Crystal	Space group	Method	Result
π-tin(II) sulfide	P2_13	r²SCAN+rVV10	second-order elastic constant C11 56.1 GPa; second-order elastic constant C12 12.3 GPa; second-order elastic constant C44 14.6 GPa
Ta2Mn4O9	P-3c1	r²SCAN+U	second-order elastic constant C11 257 GPa; second-order elastic constant C12 139 GPa; second-order elastic constant C13 101 GPa; second-order elastic constant C33 240 GPa; second-order elastic constant C44 46.5 GPa; second-order elastic constant C14 9.6 GPa
Cs6Fe2O5	C2/m	r²SCAN+U+rVV10	second-order elastic constant C44 9.0 GPa; second-order elastic constant C55 16.3 GPa; second-order elastic constant C66 13.5 GPa; second-order elastic constant C15 11.9 GPa; second-order elastic constant C25 0.7 GPa; second-order elastic constant C35 3.8 GPa
Al11CuLa	C2/m	r2SCAN	second-order elastic constant C44 54.7 GPa; second-order elastic constant C55 34.2 GPa; second-order elastic constant C66 38.3 GPa; second-order elastic constant C15 -1.0 GPa; second-order elastic constant C25 -7.2 GPa; second-order elastic constant C35 -0.7 GPa
Co2Y5O12	P1	r²SCAN+U	second-order elastic constant C45 0.2 GPa; second-order elastic constant C46 1.0 GPa; second-order elastic constant C56 8.0 GPa
nickel pyroarsenate (Ni2As2O7)	P1	r²SCAN+U	second-order elastic constant C24 14.1 GPa; second-order elastic constant C25 8.3 GPa; second-order elastic constant C26 4.9 GPa; second-order elastic constant C34 1.4 GPa; second-order elastic constant C35 -12.1 GPa; second-order elastic constant C36 4.4 GPa
Ir3Co7	Amm2	r2SCAN	second-order elastic constant C11 309 GPa; second-order elastic constant C12 181 GPa; second-order elastic constant C13 168 GPa; second-order elastic constant C22 303 GPa; second-order elastic constant C23 167 GPa; second-order elastic constant C33 290 GPa
Mn5Si3-type Y5Si3	-	r2SCAN	second-order elastic constant C11 170 GPa; second-order elastic constant C12 40.2 GPa; second-order elastic constant C13 35.3 GPa; second-order elastic constant C33 123 GPa; second-order elastic constant C44 52.0 GPa